MoCl4 + 4/3 (CH3)3CNH2 → Mo + 4/3 CH3C(CH2)CH3 + 2/3 N2 + 4 HCl (Mo solid, all other species in the gas phase); CCSD(T) with measured sublimation enthalpies; 298 K reaction enthalpy: 0.85 eV
balanced reaction RuO4(g) + 4 CH3CH2OH(g) ⟶ Ru(s) + 4 H2O(g) + 4 CH3CHO(g); CCSD(T) with measured sublimation enthalpies; 298 K reaction enthalpy: -5.03 eV
the reaction RhCp(CO)2(g) → Rh(s) + 5/2 C2H2(g) + 2 CO(g); ωB97M-V with measured sublimation enthalpies (remark: this method missed its lab check); 298 K reaction enthalpy: 5.01 eV